Simulation summary

We ran r²SCAN+rVV10 on the reaction O-[C3H9Si]* + HfCl4 → O-HfCl3* + [C3H9Si]Cl at a full inhibitor layer of (dimethylamino)trimethylsilane (bound by SiMe3(NMe2) + H* → SiC3H9* + C2H7N; 3.4 per nm²) on amorphous TiO2 with 4.1 OH per nm² (1.46 nm² cell) (remark: one patch of a glass that a learned potential made) and found that its reacting Si-Cl distance at the transition state is 2.49 Å, its reacting Hf-O distance at the transition state is 2.06 Å, its reacting Si-O distance at the transition state is 2.11 Å and its reacting Hf-Cl distance at the transition state is 2.47 Å.
We ran ωB97X-D3(BJ) on gaseous Ru(Me-amd)2(CO)2⁺ (doublet, cation of: dicarbonylbis(N,N'-dimethylacetamidinato)ruthenium) and found that its Hirshfeld charge on the Ru atom is 0.46 e, its least positive Hirshfeld charge on one N,N'-dimethylacetamidinato ligand is 0.01 e, its most positive Hirshfeld charge on one N,N'-dimethylacetamidinato ligand is 0.43 e, its least positive Hirshfeld charge on one carbonyl ligand is 0.04 e, its most positive Hirshfeld charge on one carbonyl ligand is 0.06 e and its Hirshfeld spin population on the Ru atom is 0.25.
When C at the N position (C(N)) in disilicon dinitride oxide [Cmc2₁, No. 36] (q = +1) is calculated with r²SCAN, the Bader charge of Si (mean over 3 atoms 1.8 Å from the defect's centre) is 3.08 e, the Bader charge of O (one atom 2.7 Å from the defect's centre) is -1.61 e, the Bader charge of N (mean over 2 atoms 2.8 Å from the defect's centre, the lower in value of 2 sorts there) is -2.30 e, the Bader charge of N (mean over 2 atoms 2.8 Å from the defect's centre, the higher in value of 2 sorts there) is -2.23 e, the Bader charge of O (mean over 2 atoms 2.8 Å from the defect's centre) is -1.62 e and the Bader charge of N (mean over 2 atoms 2.9 Å from the defect's centre) is -2.27 e.
When gaseous tBuOH (name: tert-butanol) is calculated with ωB97X-D3(BJ), the C-H bond length is 1.101 Å, the shortest C-C bond length is 1.526 Å, the longest C-C bond length is 1.532 Å, the C-O bond length is 1.437 Å and the O-H bond length is 0.964 Å.
When an additional zirconium atom in the amorphous Ti₃₇Al₂₇C₃₆ matrix (initially placed in the largest voids and relaxed, averaged over sites) is calculated with r²SCAN (remark: this method missed its lab check; a learned potential made the glass; the glass settled further at some sites; single hops understate the barrier to diffusion), the barrier of the easiest single hop is 1.51 eV and the solution energy at the easiest hop's saddle (against bulk Zr) is 0.63 eV.
We ran r²SCAN+rVV10 on a cluster of 2 Sb atoms on the bare monoclinic HfO₂(1̄11) surface (best structure from the search, no reaction with the substrate) (remark: this method missed its lab check) and found that its binding energy per atom against isolated adatoms (positive if bound) is 0.92 eV, its energy to detach one atom as an isolated adatom is 1.84 eV and its binding energy per atom against free atoms (positive if bound) is 2.14 eV.
When GaN (P63mc) with Sn on 2.08% of the Ga sites (9.2×10²⁰ cm⁻³) (periodic array of neutral dopants, at the undoped r2SCAN lattice, no spin-orbit coupling) is calculated with r²SCAN (remark: the same calculation in HSE06 missed its lab check), the Fermi level above the valence band edge is 3.336 eV, the rise of the absorption edge is 1.167 eV, the optical effective mass of the electrons is 0.443 m_e and the unscreened plasma energy is 1.69 eV.
When the gas-phase reaction GeH3(tBu) → GeH2 + isobutane is calculated with r²SCAN-D4//PBE0-D3(BJ) (remark: the same calculation in ωB97M-V missed its lab check), the activation enthalpy at 298 K (one step) is 220.4 kJ/mol.